Ca2NbPt3Ge4 (P-4m2) was studied in HLE17, where its density of states within about 0.4 eV of the Fermi level equals 0.490 states/eV per atom.
A Tl-for-In substitution (Tl(In)) (11-fold site) in Pt₂In₃ (P3̄m1) (1 out of 18) was studied in r²SCAN, where its density of states within about 0.4 eV of the Fermi level equals 0.242 states/eV per atom.
CsHg (P-1) was studied in vdW-DF3-opt1, where its density of states within about 0.4 eV of the Fermi level equals 0.714 states/eV per atom.
An Al-for-Si substitution (Al(Si)) (site 4 of 7) in Si₇C₃ (Cm) (1 out of 21) was studied in HSE06, where its density of states within about 0.4 eV of the Fermi level equals 0.043 states/eV per atom.
Within HSE06, Ni₆GeTe₂ (I4mm) is found to have a density of states within about 0.4 eV of the Fermi level of 0.382 states/eV per atom.
A Cu-for-Ir substitution (Cu(Ir)) (site 2 of 5) in Ru₉Ir₅ (P3m1) (20% Cu substitution) was studied in AM05, where its density of states within about 0.4 eV of the Fermi level equals 0.862 states/eV per atom.
A Cd-for-Al substitution (Cd(Al)) in Ti₂TaAlC₂ (P3̄m1) (25% Cd substitution) was studied in rev-vdW-DF2, where its density of states within about 0.4 eV of the Fermi level equals 0.381 states/eV per atom.
Within HSE06, a Ni-for-Pd substitution (Ni(Pd)) (4-fold site) in La₂Pd₃IrSn₄ (C222) (1 out of 9) is found to have a density of states within about 0.4 eV of the Fermi level of 0.436 states/eV per atom.